Calculated properties

triclinic C20H10Br8O4 (space group P-1, #2) / TASK / hole conductivity effective mass (directional harmonic mean) 2.187 m0